compound & symmetry & method & remark & energy relative to the composition-weighted average of Ti$_{3}$Nb$_{2}$C$_{2}$N$_{3}$ and Hf$_{3}$Nb$_{2}$C$_{2}$N$_{3}$ in their Imm2 forms [meV atom⁻¹] \\
\hline
HfTi$_{2}$Nb$_{2}$C$_{2}$N$_{3}$ & Imm2, no. 44 & r²SCAN+rVV10 & doubtful: it includes the strain energy of another functional's geometry & 20.13 \\